Simulation summary

[HSE06-D3(BJ)//r²SCAN+rVV10] stepped silicon (001)-(2×1) surface, nonrebonded SB edge structure, all other surface sites capped by H, reaction SiH3Cl(g) → SiH3* + Cl* (dissociative adsorption) at two neighbouring atoms of a step's edge (bare Si and bare Si), in-plane supercell area 4.73 nm² (remark: not checked against measurements): E_ads before reaction (negative = bound) = -0.45 eV, reaction energy relative to the separated reactants = -2.53 eV
[HSE06-D3(BJ)//r²SCAN+rVV10 with a ωB97M-V cluster correction] low-cristobalite SiO2(101) carrying 4.9 single silanol (≡Si–OH) sites per nm², etch step (*O)2(*S)SiF + CH3F(g) → (*O)2SiF2 + *S(CH3) (CH3F breaking the Si-S back bond; S in place of one of the site's O neighbours), A_cell = 1.63 nm² (remark: not checked against measurements): adsorption energy E_ads before reaction (negative = exothermic) = -0.38 eV
[HSE06-D3(BJ)//r²SCAN+rVV10] Si(001)-(2×1)-H surface, reaction PH3(g) + H* → PH2* + H2(g) (exchange with a surface group; the two bonds swap partners) at a surface Ge atom next to Si, in-plane supercell area 2.36 nm² (remark: not checked against measurements): E_ads before reaction (negative = bound) = -0.31 eV, ΔE_rxn from the separated reactants to the separated products = -0.38 eV, reaction energy excluding product desorption (separated reactants to adsorbed products) = -0.43 eV, energy cost of desorbing the gaseous product from the surface = 0.05 eV
[ωB97M-V//r²SCAN+rVV10] β-Si3N4(0001) with 6.0 NH2 and 6.0 NH per nm², etch step (*N)2(*NH)SiF + COF2(g) → (*N)2SiF2 + *NH(COF) (COF2 breaking the Si-N back bond (to *NH)), 1.50 nm² cell (remark: not checked against measurements): E_ads before reaction (negative = bound) = -0.36 eV, reaction energy from the separated reactants to the product = 1.68 eV